First-principles data

| Crystal | Symmetry | Case | Theory | Remark | Result | expt. |
|---|---|---|---|---|---|---|
| NaCl-type cesium fluoride | - | - | DFT-PBEsol | - | calculated minimum direct energy gap 5.632 eV | - |
| CoCu4 | P-1 | - | PET-OMat-S (machine-learned potential) | - | cell volume per atom 12 Å³/atom | - |
| D03-ordered triiron aluminide | - | - | TPSS | - | near-Fermi-level density of states (DOS, window half-width ≈ 0.2 eV) 0.858 states/eV per atom; average band velocity magnitude at E_F 2.598 10⁵ m/s; spin polarization around the Fermi energy -50.35 %; largest local spin magnetic moment μ_spin 2.341 μB | ordered moment 1.46 μB (for Fe, Fe II site, average) |
| Ge1 Ni2 Si1 | P21 | ε_biax = -1% in the (001) plane | DFT-PBEsol | - | longest Si–neighbour distance in the first coordination sphere 2.914 Å; strain perpendicular to the (001) plane 1.604 % | - |
| In2 Pd3 | R-3m | - | DFT (LDA) | - | near-Fermi-level density of states (DOS, window half-width ≈ 0.2 eV) 0.417 states/eV per atom | - |
| As1 Nb4 P5 Ta2 | Cm | -0.5% uniaxial deformation along [001] | DFT-PBE | - | total energy per atom referenced to zero strain 0.289 meV/atom; uniaxial stress (+ tensile, − compressive) -1.041 GPa | - |
| Cu3 Hf1 Se4 Tl1 | P-43m | - | MACE-MPA-0 (machine-learned potential) | without LO-TO splitting | top zone-centre optical mode 262 1/cm | - |
| RuCo3GeSi3 | R3 | -1.5% biaxial strain in the (0001) plane | PET-OMat-S (machine-learned potential) | - | cell volume per atom 12 Å³/atom | - |